Formula	Space group	Case	Functional	Remark	Result
Si-Si + O complex at a regular bond near the Si4O5N2/Si(001) interface	-	0.1 Å into the amorphous Si4O5N2 from interface 2	HISS	one site in one model; one charge is only metastable; the defect moves or rebonds away from this site; the same calculation in HSE06 missed its lab check	thermodynamic transition level ε(+2/0) relative to the Si valence band maximum -0.35 eV; thermodynamic transition level ε(+1/0) relative to the Si valence band maximum -0.89 eV
TiSi2	Fddd, #70	self-supporting film (orientation (010), thickness 0.62 nm), with a the shortest axis and c the longest, 9 atomic layers, both faces Si-terminated and cut 0.72 Å above the next Ti layer, with 4.9 N atoms/nm² adsorbed in an ordered layer on the top face, 300 K, current along [10-1]	PBEsol on rescaled r²SCAN geometries	not checked against measurements; partly reconstructed from the ideal cut	ballistic conductance divided by width (G_b/W) 2.83 G₀/nm; ballistic electrical conductance divided by cross-section area 0.356 ×10¹⁵ S/m²; (G_bal/A)/(G_bal/A)_bulk 0.608; conductivity ratio σ/σ_bulk assuming equal, constant relaxation times 0.224; ballistic conductance ratio G/G_clean (same crystallographic direction) 0.778
NiAl	Pm-3m, #221	vacancy-assisted Re migration, on Ni's site, paired with a vacancy of Ni, rich limits set by the pure elements or spontaneous vacancies, ignoring other compounds	RPBE on r²SCAN geometries	the same calculation in r2SCAN missed its lab check; diffusion in real samples may be far faster	activation energy for diffusion including vacancy formation in the nickel-rich limit 4.32 eV; activation energy for diffusion including vacancy formation in the aluminum-rich limit 3.28 eV
amorphous Ga-Zn-O with Ga:Zn = 1:2	-	O atom (bonded to 2 Ga and 1 Zn; 2.76 Å from the defect) at an O vacancy (charge +2; the missing O was bonded to 1 Ga and 3 Zn; nearest metals Ga at 1.8 Å, Zn at 2.2 Å, Zn at 2.3 Å, Zn at 2.3 Å and Zn at 3.1 Å)	LAK on r²SCAN geometries	such values missed their lab check; a learned potential made the glass	¹⁷O QCC (C_Q) 4.43 MHz
substrate-free HfO2 film 6 cation layers thick, cut parallel to the (-111) plane of the monoclinic P21/c crystal	-	2×1 cell, bare, doped with 2 Y for Hf and 1 O vacancy per 87 Å² cell, dopants in the second cation layer	r²SCAN+rVV10	not checked against measurements; includes a move of the O vacancy to the surface	dopant-induced mean bond-vector change of cation layer 1 (layers counted from the face near the dopants) 0.47 Å; dopant-induced mean bond-vector change of cation layer 2 (layers counted from the face near the dopants) 0.26 Å; dopant-induced mean bond-vector change of cation layer 3 (layers counted from the face near the dopants) 0.10 Å; dopant-induced mean bond-vector change of cation layer 4 (layers counted from the face near the dopants) 0.04 Å; dopant-induced mean bond-vector change of cation layer 5 (layers counted from the face near the dopants) 0.02 Å; dopant-induced mean bond-vector change of cation layer 6 (layers counted from the face near the dopants) 0.01 Å
amorphous phase of Al2SiO5	-	reaction Al-O + H2 → Al-H + H-O of one molecule with one Al-O bond, at one 1.87 Å bond picked as typical, with the attacked Al bonded to 5 O, and the leaving O to 4 Al at angles of 84°, 123° and 138° to the bond	r²SCAN+rVV10	a learned potential made the glass	ΔE_ZPE (free gas + empty glass → pre-reactive complex) 0.17 eV; ΔZPE‡ relative to the separated gas molecule and glass host 0.23 eV
decomposition of adsorbed Zn(C2H5)2 to adsorbed Zn(C2H5) and adsorbed C2H5 on Ir(111) with 6.8 preadsorbed Cl atoms per nm²	-	1.03 nm² cell	rev-vdW-DF2	the saddle is mainly another motion than the bond's breaking	breaking Zn-C bond distance at the TS 2.10 Å; imaginary frequency of the transition state (magnitude, rigid slab) 8 cm-1; q_ads(TS), net Bader charge 0.47 e; E_ZPE(TS) − E_ZPE(IS) 0.00 eV
WSSe homobilayer with atomic sequence S-W-Se-Se-W-S from the bottom, on the sliding pathway from AbA BcB to AbA CaC	-	at +4% biaxial strain, sites lettered from the bottom, anions in capitals	r²SCAN+rVV10	not checked against measurements	lattice parameter fixed to that of the isolated monolayer at the same strain 3.366 Å; unsigned potential step across a free-standing WSSe layer on this lattice 0.675 V; change in the electrostatic potential jump, upper minus lower vacuum 97.7 mV; 2D switchable OOP polarization (half the absolute change in dipole moment per area) 0.433 pC/m; interlayer binding energy 20.20 meV/Å^2; sliding energy barrier 15.27 meV per unit cell
a single Ni adatom on Cu(110) under 1.5% of biaxial tension	-	-	PBEsol	not checked against measurements; the adatom is metastable, as it's lower once it enters or rearranges the surface	E_d (hopping, easiest direction) 0.358 eV; hopping barrier in the direction with the second-lowest diffusion barrier 1.708 eV; E_a for exchange with a surface atom 0.387 eV
sphalerite-type BeO with Zn occupying 25% of the cation sublattice	-	stress-free, one quasi-random Be36Zn12O48 cell	LDA	not checked against measurements	total energy relative to the wurtzite structure 12.2 meV per formula unit
H-covered diamond (110) surface	-	neutral Si atom on C's site, 1.07 nm² cell	RPBE//r²SCAN+rVV10	r2SCAN+rVV10 missed its lab check	segregation energy from the fifth atomic layer to the top atomic layer (negative if favourable) -1.98 eV; segregation energy E(atomic layer 2) − E(atomic layer 5) -0.78 eV; total-energy difference E_3 − E_5 for segregation from the fifth to the third atomic layer -0.19 eV; segregation energy to the fourth atomic layer, referenced to the fifth layer (negative if favorable) -0.04 eV
migration of the B atom deeper into ScSi at its Sc-terminated (010) surface	-	axes c < a < b, 1.7 B atoms/nm², from its most stable site on the surface to that up to 2.15 Å deep	rev-vdW-DF2 + harmonic transition-state theory	not checked against measurements	log₁₀[k(200 °C)/s⁻¹] 6.5; log₁₀[k(300 °C)/s⁻¹] 7.5; log₁₀[k(400 °C)/s⁻¹] 8.2